BaZn5 (Cmcm), La substituting for Ba, 1 in 4; r2SCAN+D3(BJ)-ATM; substitution energy E_sub -0.41 eV
GaAl7N7As (Pm), Sc substituting for Al (site 1 of 7), 1 in 14; BEEF-vdW; substitution energy E_sub -0.65 eV
GaBNP, Ge replacing Ga (Ge_Ga) in a sheet, 1-in-8 replacement; PET-OMat-S+D3(BJ) (machine-learned potential); substitution energy E_sub 1.23 eV
GaSe (gallium monoselenide) (No. 187), Be replacing Se (Be_Se) (site 1 of 2), 1-in-16 replacement; r2SCAN+rVV10 (remark: doubtful); substitution energy E_sub 4.23 eV
BiNbO4 (P-1), Au substituting for Nb (site 1 of 2), 1 in 4; DFT-r2SCAN; substitution energy E_sub 11.40 eV
Ba6SSe5 (C2/m), Cl substituting for Se (site 2 of 3), 1 in 20; DFT-HSE06; substitution energy E_sub 0.26 eV
HfS2, Cl substituting for S in a sheet, 1 in 24; DFT-PBEsol; substitution energy E_sub -0.33 eV
Ca6As3O2 (No. 69), Ge replacing As (Ge_As) (8-fold site), 1-in-9 replacement; DFT-PBEsol; substitution energy E_sub 2.10 eV
La-Pt-Zn compound LaPt4Zn (No. 216), Ag replacing Pt (Ag_Pt), 1-in-16 replacement; rVV10 (remark: doubtful: it includes the strain energy of another functional's geometry); substitution energy E_sub 0.93 eV
Heusler GaCo2Fe, Sb replacing Co (Sb_Co), 1-in-16 replacement; DFT-PBEsol; substitution energy E_sub 3.14 eV
In7As5Sb2 (No. 12), Se replacing Sb (Se_Sb), 1-in-4 replacement; MACE-MPA-0 (machine-learned potential); substitution energy E_sub -1.17 eV
Y2Co3AlGe4 (P-4m2), In substituting for Al, 1 in 4; optB88-vdW (remark: doubtful: it includes the strain energy of another functional's geometry); substitution energy E_sub 0.98 eV
Hf5Sn3 (P63/mcm), Nb substituting for Hf (8-fold site), 1 in 20; r2SCAN+D3(BJ)-ATM+SOC (remark: doubtful: it includes the strain energy of another functional's geometry); substitution energy E_sub 0.10 eV
Ni-Cu-Zn compound NiCu7Zn4 (No. 2), Pt replacing Cu (Pt_Cu) (next to 7 Cu, 2 Ni and 3 Zn), 1-in-14 replacement; r2SCAN+rVV10 (remark: doubtful: it includes the strain energy of another functional's geometry); substitution energy E_sub -0.65 eV
Mg-Sc-Ni compound MgSc2Ni (No. 123), Ag replacing Mg (Ag_Mg), 1-in-8 replacement; DFT-PBEsol; substitution energy E_sub -0.39 eV
CuBSe2 (C2/m), I substituting for Se (3-fold site), 1 in 16; MS-PBEl (remark: doubtful: it includes the strain energy of another functional's geometry); substitution energy E_sub 0.65 eV
magnesium silver indium sulfide Mg2AgInS4 (No. 121), Ga replacing Mg (Ga_Mg), 1-in-10 replacement; r2SCAN+rVV10; substitution energy E_sub 2.96 eV
tantalum tungsten vanadium sulfide Ta2WVS8 (No. 187), Nb replacing Ta (Nb_Ta), 1-in-6 replacement; r2SCAN+D3(BJ); substitution energy E_sub -0.01 eV
HfIr2Zn (Fm-3m), Li substituting for Zn, 1 in 8; SOGGA; substitution energy E_sub 0.31 eV
Co2YSiP (No. 107), Fe replacing Co (Fe_Co), 1-in-10 replacement; DFT-PBEsol; substitution energy E_sub 0.07 eV
magnesium manganese nitride Mg3MnN3 (No. 63), O replacing N (O_N) (6-fold site), 1-in-12 replacement; DFT-r2SCAN; substitution energy E_sub -2.51 eV
hafnium germanide Hf2Ge (No. 140), Cu replacing Ge (Cu_Ge), 1-in-8 replacement; vdW-DF3-opt1 (remark: doubtful: it includes the strain energy of another functional's geometry); substitution energy E_sub 1.87 eV
Zr3O (R-3c), Se substituting for O, 1 in 8; vdW-DF-cx (remark: doubtful: it includes the strain energy of another functional's geometry); substitution energy E_sub 5.28 eV
Ta5Mo3 (C2/m), Nb substituting for Ta (site 3 of 3), 1 in 15; PET-MAD-S 1.6 (machine-learned potential); substitution energy E_sub 0.12 eV